Calculated properties

| formula | system | theory | ECN(Zn) | average length of bonds to Zn [Å] | ECN(Y) | average length of bonds to Y [Å] | ECN(Li) | average length of bonds to Li [Å] |
|---|---|---|---|---|---|---|---|---|
| rock-salt ZnO co-doped with 25 at.% Li and 25 at.% Y (cation basis) | zero stress, one Zn24Li12Y12O48 special quasirandom structure (SQS) | r2SCAN+rVV10 | 5.5 | 2.137 | 5.8 | 2.238 | 4.4 | 2.126 |